crystal; space group; case; theory; remark; result
amorphous InGaZnO4; -; "O atom (bonded to 1 In and 3 Zn; 3.82 Å from the defect) at interstitial H (charge -1; as H on metal; nearest metals Zn at 1.6 Å, Zn at 1.7 Å, Zn at 3.0 Å, Ga at 3.1 Å and Zn at 3.2 Å)"; HSE06 on r²SCAN geometries; "such values missed their lab check; a learned potential made the glass; usually not the lowest form at this charge"; ¹⁷O quadrupole coupling constant (C_Q) 3.93 MHz
4H-SiC; P63mc; interstitial Pt, net spin 1 μB at charge -1 and 0 μB at charge -2; HISS; -; "mass-weighted lattice relaxation ΔQ between the -1 and -2 charge states 1.41 amu^½ Å; ΔR_max between charge states -1 and -2 0.12 Å"
fluorinated α-Al2O3(0001), with 15.3 bridging F per nm²; -; "band of the skeletal bend at Al bonded to three F and three O (mixed with the symmetric Al-F stretch of F bonded to two Al; motion of the slab's own bonds; one mode per cell), 1.4 nm² cell"; DFT (PBEsol); "not checked against measurements; less sure, as it couples to atoms that were held; rough, from few k-points"; in-plane IR intensity per cell (x + y) 0.0 km/mol
aluminum (Al); Fm-3m; Co on Al's site at the intrinsic stacking fault on (111); r2SCAN meta-GGA; -; "m_Co at the fault-plane nearest site 0.41 μB; magnetic moment of the cobalt atom at a site remote from the fault plane 0.35 μB"
MgGa2; P63/mmc; r2SCAN structure; DFT (PBEsol); -; "G/A (ballistic) across (0001) 0.448 ×10¹⁵ S/m²; G/A (ballistic) across (10-10) 0.549 ×10¹⁵ S/m²; G/A (ballistic) across (11-20) 0.563 ×10¹⁵ S/m²; G/A (ballistic) across (10-11) 0.542 ×10¹⁵ S/m²"
amorphous phase of In-Ga-Zn-O with 1:1:2 cation stoichiometry; -; "O vacancy holding one H (charge 0; as H on metal; the missing O was bonded to 1 Ga and 3 Zn; nearest metals Zn at 1.8 Å, Ga at 1.8 Å, Zn at 2.9 Å, Zn at 3.4 Å and Zn at 3.4 Å)"; HSE06 hybrid DFT; "not checked against measurements; a learned potential made the glass"; ΔE vs. the mean of the q+1 and q−1 charge states (state q never stable if ΔE > 0) 1.61 eV
Pd(111) + 5.1 H/nm² (adsorbed on the bare surface); -; 0.79 nm² cell; rev-vdW-DF2//r²SCAN+rVV10; "its electronic state is in doubt; r2SCAN+rVV10 missed its lab check on level shifts; r2SCAN+rVV10's magnetism here may be an artefact"; "work function Φ 5.58 eV; ΔΦ relative to the unmodified surface 0.08 eV"
amorphous phase of In-Ga-Zn-O with 2:1:1 cation stoichiometry; -; "O atom (bonded to 2 Ga and 2 Zn; 3.39 Å from the defect) at interstitial H (charge -1; as a hydroxyl; nearest metals Ga at 2.4 Å, Ga at 2.7 Å, In at 2.7 Å, Ga at 2.8 Å and Ga at 3.1 Å)"; LAK on r²SCAN geometries; "such values missed their lab check; a learned potential made the glass; the structure isn't a minimum in HSE06; it may ionize in a larger cell; metals trap two of the electrons, and in HSE06 such forms are almost never as stable as charge +1; the sign means little, as η is near 1"; ¹⁷O quadrupole coupling constant (C_Q) -2.28 MHz